Computed values

(010)-oriented orthorhombic Ni2 P3 V4 surface in Amm2, orthorhombic, film thickness 10.5 Å; HISS (remark: doubtful: it includes the strain energy of another functional's geometry); γ_surf: 2.15 J m⁻²
MoNi2Al in P4/mmm, (110) surface, 5.7 Å film; r2SCAN+rVV10 (remark: doubtful: it includes the strain energy of another functional's geometry); γ_surf: 2.62 J m⁻²
Ru2PtAl3 in P4/mmm, (101) surface, 8.6 Å film; r²SCAN; γ_surf: 2.59 J m⁻²
(10-11)-oriented trigonal Ba2 Sr7 surface in P-3m1, trigonal, film thickness 10.5 Å; r²SCAN; γ_surf: 0.39 J m⁻²
(100)-oriented tetragonal In1 Rh2 Sn1 surface in I4/mmm, tetragonal, film thickness 6.5 Å; HSE (remark: doubtful: it includes the strain energy of another functional's geometry); γ_surf: 1.10 J m⁻²
V5Cr4Zn in P4/mmm, (101) surface, 5.7 Å film; HSE (remark: doubtful: it includes the strain energy of another functional's geometry); γ_surf: 3.05 J m⁻²
(110)-oriented tetragonal Hf1 Pd4 Zn5 surface in P4/mmm, tetragonal, film thickness 4.4 Å; GGA-PBEsol; γ_surf: 1.47 J m⁻²
(10-10)-oriented hexagonal Ir1 Ru3 surface in P63/mmc, hexagonal, film thickness 9.3 Å; LDA (remark: doubtful: it includes the strain energy of another functional's geometry); γ_surf: 3.54 J m⁻²
Ta2Co in I4/mcm, (100) surface, 9.1 Å film; r2SCAN+rVV10; γ_surf: 3.50 J m⁻²
(110)-oriented orthorhombic Ba2 Pt3 surface in Cmce, orthorhombic, film thickness 4.9 Å; GGA-PBEsol; γ_surf: 1.02 J m⁻²
(110)-oriented monoclinic Ag2 Au7 In2 surface in C2/m, monoclinic, film thickness 6.2 Å; BLYP (remark: doubtful: it includes the strain energy of another functional's geometry); γ_surf: 0.55 J m⁻²
(10-11)-oriented rhombohedral Fe3 Ge2 surface in R-3m, rhombohedral, film thickness 12.5 Å; GGA-PBEsol; γ_surf: 1.72 J m⁻²
(110)-oriented tetragonal Ir1 La2 Pd1 surface in P4/mmm, tetragonal, film thickness 5.0 Å; r²SCAN; γ_surf: 0.70 J m⁻²
(101)-oriented tetragonal Nb1 Sn2 surface in I4/mcm, tetragonal, film thickness 6.5 Å; PET-OMat-S (machine-learned potential) (remark: doubtful: the cells may differ in a second way, such as a distortion that only some of them made, so their differences needn't come from the stated change); γ_surf: 1.00 J m⁻²
Rh2Al3 in P-3m1, (0001) surface, 10.2 Å film; HISS (remark: doubtful: it includes the strain energy of another functional's geometry); γ_surf: 1.63 J m⁻²
(100)-oriented tetragonal Ge2 Lu2 Mg1 surface in P4/mbm, tetragonal, film thickness 7.1 Å; BEEF-vdW (remark: doubtful: it includes the strain energy of another functional's geometry); γ_surf: 1.37 J m⁻²
(110)-oriented tetragonal Ca1 Pd1 Y2 surface in P4/mmm, tetragonal, film thickness 10.0 Å; HSE (remark: doubtful: it includes the strain energy of another functional's geometry); γ_surf: 0.77 J m⁻²
RhAl4Ge in I41/amd, (110) surface, 4.2 Å film; r²SCAN; γ_surf: 1.29 J m⁻²
Pd3Bi in Pmma, (100) surface, 16.4 Å film; HSE12 (remark: doubtful: it includes the strain energy of another functional's geometry); γ_surf: 0.95 J m⁻²
(110)-oriented tetragonal Cr1 Pd8 surface in I4/mmm, tetragonal, film thickness 11.6 Å; HSE (remark: not the ground state; doubtful: it includes the strain energy of another functional's geometry); γ_surf: 1.43 J m⁻²
(010)-oriented orthorhombic Co1 Ge1 Mn1 surface in Pnma, orthorhombic, film thickness 3.7 Å; HSE (remark: doubtful: it includes the strain energy of another functional's geometry); γ_surf: 0.93 J m⁻²
(100)-oriented monoclinic Al6 Co2 Ni3 Pt1 surface in P2/m, monoclinic, film thickness 18.3 Å; r²SCAN; γ_surf: 1.97 J m⁻²
(110)-oriented cubic Hf2 Rh1 Ru1 surface in Fm-3m, cubic, film thickness 6.8 Å; BEEF-vdW (remark: doubtful: it includes the strain energy of another functional's geometry); γ_surf: 1.91 J m⁻²
(0001)-oriented hexagonal Ba1 Mo3 Te3 surface in P63/m, hexagonal, film thickness 4.6 Å; r²SCAN; γ_surf: 0.64 J m⁻²
CdHgO2 in R-3m, (11-20) surface, 3.5 Å film; TPSS (remark: doubtful: it includes the strain energy of another functional's geometry); γ_surf: 0.29 J m⁻²
(101)-oriented tetragonal Ba4 P1 Sn1 surface in P4/mmm, tetragonal, film thickness 9.1 Å; r²SCAN; γ_surf: 0.35 J m⁻²
(001)-oriented tetragonal Ba4 In1 O1 surface in I41/a, tetragonal, film thickness 18.0 Å; r²SCAN; γ_surf: 0.36 J m⁻²
PuSbTe in P4/nmm, (100) surface, 6.4 Å film; GGA-PBEsol; γ_surf: 1.01 J m⁻²
(110)-oriented monoclinic As2 Pd8 Pt1 surface in C2/m, monoclinic, film thickness 3.8 Å; GGA-PBEsol; γ_surf: 1.52 J m⁻²
Cu2HfSe2Te in C2/m, (110) surface, 3.8 Å film; optB88-vdW (remark: doubtful: it includes the strain energy of another functional's geometry); γ_surf: 0.49 J m⁻²
(110)-oriented tetragonal Pd4 Rh1 Y5 surface in P4/mmm, tetragonal, film thickness 9.8 Å; r²SCAN; γ_surf: 1.13 J m⁻²
(100)-oriented tetragonal Ga2 Nb1 Ta2 surface in P4/mbm, tetragonal, film thickness 6.8 Å; SevenNet-l3i5 (machine-learned potential); γ_surf: 2.46 J m⁻²